Simulation summary

amorphous indium-gallium oxide (1:2 In:Ga), O atom (bonded to 2 In and 1 Ga; to 2 In and 2 Ga without the defect; 3.68 Å from the defect) at interstitial H (charge -1; as a hydroxyl; nearest metals Ga at 2.5 Å, Ga at 2.6 Å, In at 2.8 Å, In at 3.0 Å and In at 3.1 Å) | DFT-r2SCAN (remark: such values missed their lab check; a learned potential made the glass; metals trap two of the electrons, and in HSE06 such forms are almost never as stable as charge +1; includes a lasting rearrangement of the glass) | ¹⁷O C_Q: 4.94 MHz | EFG tensor asymmetry: 0.32
amorphous mixed oxide of indium, gallium and zinc in the atomic proportions 1:2:1, O atom (bonded to 1 In, 1 Ga and 1 Zn; 2.63 Å from the defect) at an O vacancy holding one H (charge -1; as H on metal; the missing O was bonded to 1 In, 1 Ga and 1 Zn; nearest metals In at 1.6 Å, Zn at 1.9 Å, Ga at 2.1 Å, Ga at 3.1 Å and Ga at 3.3 Å) | HSE06 on r²SCAN geometries (remark: such values missed their lab check; a learned potential made the glass; it may ionize in a larger cell; metals trap two of the electrons, and in HSE06 such forms are almost never as stable as charge +1; includes a lasting rearrangement of the glass) | ¹⁷O C_Q: 5.26 MHz
amorphous gallium-zinc oxide (1:2 Ga:Zn), O atom (bonded to 1 Ga and 3 Zn; 2.95 Å from the defect) at an O vacancy holding two H (charge +2; as one H on metal and a hydroxyl; the missing O was bonded to 1 Ga and 3 Zn; nearest metals Ga at 1.7 Å, Zn at 2.3 Å, Zn at 2.8 Å, Zn at 3.0 Å and Zn at 3.4 Å) | LAK on r²SCAN geometries (remark: such values missed their lab check; a learned potential made the glass) | ¹⁷O C_Q: -3.70 MHz
amorphous indium-zinc oxide (1:2 In:Zn), O atom (bonded to 1 In and 3 Zn at 1.97 to 2.16 Å) (the lower in coupling of 2 such), defect-free, quenched sample 4 | HSE06 on r²SCAN geometries (remark: such values missed their lab check; a learned potential made the glass) | ¹⁷O C_Q: -2.71 MHz
amorphous indium-zinc oxide (5:1 In:Zn), O atom (bonded to 3 In and 1 Zn; 3.72 Å from the defect) at an O vacancy with one H 2.1 Å away (charge -1; as H on metal; the missing O was bonded to 3 In; the metals nearest to the vacant site are In at 1.7 Å, In at 1.8 Å, In at 2.2 Å, In at 3.6 Å and In at 3.9 Å) | LAK on r²SCAN geometries (remark: such values missed their lab check; a learned potential made the glass; the structure isn't a minimum in HSE06; metals trap two of the electrons, and in HSE06 such forms are almost never as stable as charge +1; the sign means little, as η is near 1) | ¹⁷O C_Q: -1.88 MHz
amorphous indium-gallium oxide (3:1 In:Ga), O atom (bonded to 3 In and 1 Ga at 1.91 to 2.52 Å), defect-free, quenched sample 8 | DFT-r2SCAN (remark: such values missed their lab check; a learned potential made the glass) | ¹⁷O C_Q: -1.92 MHz | EFG tensor asymmetry: 0.61
Ga2O3 in the amorphous state, O atom (bonded to 3 Ga; 3.87 Å from the defect) at an O vacancy (charge +2; the missing O was bonded to 3 Ga; nearest metals Ga at 2.1 Å, Ga at 2.2 Å, Ga at 3.0 Å, Ga at 3.1 Å and Ga at 3.3 Å) | DFT-r2SCAN (remark: such values missed their lab check; a learned potential made the glass) | ¹⁷O C_Q: 5.84 MHz | EFG tensor asymmetry: 0.58
amorphous InGaZnO4 cooled from the melt at 3 K/ps, O atom (bonded to 2 In and 2 Zn; 2.64 Å from the defect) at an O vacancy holding one H (charge +1; as H on metal; the missing O was bonded to 2 In and 2 Zn; nearest metals Zn at 1.9 Å, In at 2.0 Å, Zn at 2.3 Å, In at 2.4 Å and Ga at 3.4 Å) | DFT-r2SCAN (remark: such values missed their lab check; a learned potential made the glass; the sign means little, as η is near 1) | ¹⁷O C_Q: 1.81 MHz | EFG tensor asymmetry: 0.93
amorphous gallium-zinc oxide (1:5 Ga:Zn), O atom (bonded to 2 Ga and 2 Zn; to 2 Ga and 1 Zn without the defect; 3.68 Å from the defect) at an O vacancy holding one H (charge -1; as H on metal; the missing O was bonded to 1 Ga and 3 Zn; nearest metals Ga at 1.6 Å, Zn at 1.8 Å, Zn at 2.1 Å, Zn at 2.7 Å and Ga at 3.2 Å) | HSE06 on r²SCAN geometries (remark: such values missed their lab check; a learned potential made the glass; metals trap two of the electrons, and in HSE06 such forms are almost never as stable as charge +1) | ¹⁷O C_Q: -4.04 MHz
amorphous indium-gallium oxide (1:5 In:Ga), O atom (bonded to 1 In and 2 Ga; 3.92 Å from the defect) at an O vacancy (charge +2; the missing O was bonded to 3 Ga; nearest metals Ga at 2.2 Å, Ga at 2.6 Å, Ga at 2.9 Å, Ga at 3.1 Å and Ga at 3.1 Å) | HSE06 on r²SCAN geometries (remark: such values missed their lab check; a learned potential made the glass) | ¹⁷O C_Q: 6.59 MHz
amorphous mixed oxide of indium, gallium and zinc in the atomic proportions 2:3:1, O atom (bonded to 2 Ga and 1 Zn; 2.38 Å from the defect) at an O vacancy (charge 0; the missing O was bonded to 2 In and 1 Ga; nearest metals Ga at 1.5 Å, In at 2.4 Å, In at 2.5 Å, Zn at 2.9 Å and Ga at 2.9 Å) | DFT-r2SCAN (remark: such values missed their lab check; a learned potential made the glass) | ¹⁷O C_Q: 5.29 MHz | EFG tensor asymmetry: 0.74
amorphous In-Zn oxide (In:Zn = 2:1), O atom (bonded to 3 In and 1 Zn; 3.97 Å from the defect) at an O vacancy holding one H (charge -1; as H on metal; the missing O was bonded to 3 In; nearest metals In at 1.7 Å, In at 1.9 Å, In at 2.2 Å, In at 3.3 Å and In at 3.7 Å) | HSE06 on r²SCAN geometries (remark: such values missed their lab check; a learned potential made the glass; it may ionize in a larger cell; metals trap two of the electrons, and in HSE06 such forms are almost never as stable as charge +1; the sign means little, as η is near 1) | ¹⁷O C_Q: 3.72 MHz
amorphous indium-gallium oxide (2:1 In:Ga), O atom (bonded to 3 In and 1 Ga at 1.89 to 2.44 Å), defect-free, quenched sample 7 | HSE06 on r²SCAN geometries (remark: such values missed their lab check; a learned potential made the glass; the sign means little, as η is near 1) | ¹⁷O C_Q: 2.30 MHz
amorphous mixed oxide of indium, gallium and zinc in the atomic proportions 1:1:4, O atom (bonded to 1 In, 1 Ga and 1 Zn; 3.84 Å from the defect) at an O vacancy with one H 2.1 Å away (charge -1; as H on metal; the missing O was bonded to 1 Ga and 2 Zn; the metals nearest to the vacant site are Ga at 1.5 Å, Zn at 1.6 Å, Zn at 1.9 Å, Ga at 3.3 Å and Zn at 3.4 Å) | LAK on r²SCAN geometries (remark: such values missed their lab check; a learned potential made the glass; it may ionize in a larger cell; metals trap two of the electrons, and in HSE06 such forms are almost never as stable as charge +1) | ¹⁷O C_Q: 4.83 MHz
amorphous mixed oxide of indium, gallium and zinc in the atomic proportions 3:2:1, O atom (bonded to 2 In and 1 Ga; 3.13 Å from the defect) at an O vacancy (charge +2; the missing O was bonded to 1 In and 2 Ga; nearest metals Ga at 1.7 Å, In at 2.3 Å, Ga at 2.9 Å, Ga at 3.0 Å and In at 3.5 Å) | DFT-r2SCAN (remark: such values missed their lab check; a learned potential made the glass) | ¹⁷O C_Q: 4.63 MHz | EFG tensor asymmetry: 0.35
amorphous gallium-zinc oxide (1:1 Ga:Zn), O atom (bonded to 2 Ga and 2 Zn; 3.03 Å from the defect) at an O vacancy (charge +2; the missing O was bonded to 1 Ga and 2 Zn; nearest metals Zn at 2.5 Å, Zn at 2.5 Å, Ga at 2.8 Å, Ga at 3.1 Å and Ga at 3.4 Å) | DFT-r2SCAN (remark: such values missed their lab check; a learned potential made the glass; includes a lasting rearrangement of the glass) | ¹⁷O C_Q: 3.34 MHz | EFG tensor asymmetry: 0.86
amorphous mixed oxide of indium, gallium and zinc in the atomic proportions 3:1:1, O atom (bonded to 4 In; 3.64 Å from the defect) at interstitial H (charge +1; as a hydroxyl; nearest metals In at 2.6 Å, Ga at 2.7 Å, In at 2.7 Å, In at 2.9 Å and In at 3.0 Å) | DFT-r2SCAN (remark: such values missed their lab check; a learned potential made the glass) | ¹⁷O C_Q: -3.32 MHz | EFG tensor asymmetry: 0.43
amorphous mixed oxide of indium, gallium and zinc in the atomic proportions 2:1:2, O atom (bonded to 1 In, 1 Ga and 2 Zn; 3.56 Å from the defect) at interstitial H (charge -1; as a hydroxyl; nearest metals In at 2.7 Å, Zn at 2.7 Å, Zn at 2.7 Å, Ga at 2.9 Å and Zn at 3.0 Å) | LAK on r²SCAN geometries (remark: such values missed their lab check; a learned potential made the glass; metals trap two of the electrons, and in HSE06 such forms are almost never as stable as charge +1; includes a lasting rearrangement of the glass; the sign means little, as η is near 1) | ¹⁷O C_Q: -2.90 MHz
amorphous In-Ga oxide (In:Ga = 1:1), O atom (bonded to 2 In and 1 Ga; 3.70 Å from the defect) at interstitial H (charge -1; as a hydroxyl; nearest metals Ga at 2.6 Å, In at 2.6 Å, In at 2.6 Å, Ga at 3.1 Å and In at 3.2 Å) | DFT-r2SCAN (remark: such values missed their lab check; a learned potential made the glass; it may ionize in a larger cell; metals trap two of the electrons, and in HSE06 such forms are almost never as stable as charge +1; includes a lasting rearrangement of the glass) | ¹⁷O C_Q: 4.45 MHz | EFG tensor asymmetry: 0.38
amorphous mixed oxide of indium, gallium and zinc in the atomic proportions 4:1:1, O atom (bonded to 1 In, 1 Ga and 2 Zn; 2.69 Å from the defect) at an O vacancy holding two H (charge +2; as one H on metal and a hydroxyl; the missing O was bonded to 3 In and 1 Zn; nearest metals In at 2.1 Å, In at 2.3 Å, Zn at 2.3 Å, In at 2.6 Å and Ga at 3.3 Å) | HSE06 on r²SCAN geometries (remark: such values missed their lab check; a learned potential made the glass; the sign means little, as η is near 1) | ¹⁷O C_Q: 2.82 MHz
amorphous mixed oxide of indium, gallium and zinc in the atomic proportions 5:1:6, O atom (neighbours Ga at 1.88 Å (which has 4 O), Ga at 1.88 Å (4 O), In at 2.37 Å (5 O), In at 2.48 Å (6 O); 2.46 Å from the defect) at interstitial H (charge -1; as H on metal; nearest metals In at 1.8 Å, Ga at 2.2 Å, Zn at 2.6 Å, Zn at 2.7 Å and Ga at 2.9 Å) | HSE06 on r²SCAN geometries (remark: such values missed their lab check; a learned potential made the glass; usually not the lowest form at this charge) | ¹⁷O C_Q: -3.43 MHz | EFG tensor asymmetry: 0.83
amorphous In-Ga-Zn oxide (In:Ga:Zn = 10:1:1), O atom (bonded to 4 In; 3.48 Å from the defect) at an O vacancy holding one H (charge +1; as H on metal; the missing O was bonded to 2 In and 1 Ga; nearest metals In at 1.8 Å, In at 2.2 Å, Ga at 2.8 Å, In at 3.2 Å and In at 3.6 Å) | LAK on r²SCAN geometries (remark: such values missed their lab check; a learned potential made the glass; the sign means little, as η is near 1) | ¹⁷O C_Q: 0.89 MHz
amorphous gallium-zinc oxide (5:1 Ga:Zn), O atom (bonded to 3 Ga; 2.60 Å from the defect) at an O vacancy (charge +2; the missing O was bonded to 3 Ga; nearest metals Ga at 1.8 Å, Ga at 1.9 Å, Ga at 2.6 Å, Ga at 3.2 Å and Ga at 3.3 Å) | HSE06 on r²SCAN geometries (remark: such values missed their lab check; a learned potential made the glass; includes a lasting rearrangement of the glass) | ¹⁷O C_Q: 5.61 MHz
amorphous mixed oxide of indium, gallium and zinc in the atomic proportions 2:1:1, O atom (bonded to 2 Ga and 1 Zn; 2.98 Å from the defect) at two interstitial H from a split H2 (charge 0; as one H on metal and a hydroxyl; the metals nearest to either H are In at 1.7 Å, Zn at 2.5 Å, Ga at 2.6 Å, In at 2.6 Å and Ga at 3.0 Å) | LAK on r²SCAN geometries (remark: such values missed their lab check; a learned potential made the glass; the structure isn't a minimum in HSE06) | ¹⁷O C_Q: 4.00 MHz
amorphous indium-zinc oxide (1:1 In:Zn), O atom (bonded to 2 In and 2 Zn; 3.17 Å from the defect) at interstitial H (charge +1; as a hydroxyl; nearest metals In at 2.6 Å, In at 2.6 Å, In at 2.8 Å, Zn at 2.9 Å and Zn at 3.1 Å) | LAK on r²SCAN geometries (remark: such values missed their lab check; a learned potential made the glass) | ¹⁷O C_Q: -2.53 MHz
amorphous Ga-Zn oxide (Ga:Zn = 2:1), O atom (neighbours Ga at 1.84 Å (which has 4 O), Ga at 1.87 Å (3 O), Zn at 1.95 Å (4 O); 2.62 Å from the defect) at an O vacancy holding two H (charge 0; as two H on metals; the missing O was bonded to 2 Ga and 1 Zn; nearest metals Ga at 1.7 Å, Ga at 1.9 Å, Zn at 2.0 Å, Zn at 3.0 Å and Ga at 3.1 Å) | LAK on r²SCAN geometries (remark: such values missed their lab check; a learned potential made the glass) | ¹⁷O C_Q: 4.88 MHz | EFG tensor asymmetry: 0.68
amorphous mixed oxide of indium, gallium and zinc in the atomic proportions 2:1:3, O atom (bonded to 1 Ga and 3 Zn at 1.86 to 2.09 Å), defect-free, quenched sample 4 | DFT-r2SCAN (remark: such values missed their lab check; a learned potential made the glass) | ¹⁷O C_Q: -1.94 MHz | EFG tensor asymmetry: 0.13
amorphous mixed oxide of indium, gallium and zinc in the atomic proportions 1:4:1, O atom (bonded to 1 In and 2 Ga; 2.91 Å from the defect) at an O vacancy (charge 0; the missing O was bonded to 1 In, 2 Ga and 1 Zn; nearest metals Ga at 1.5 Å, Zn at 1.8 Å, In at 2.3 Å, Ga at 2.8 Å and Zn at 3.1 Å) | HSE06 on r²SCAN geometries (remark: such values missed their lab check; a learned potential made the glass; the sign means little, as η is near 1) | ¹⁷O C_Q: 6.13 MHz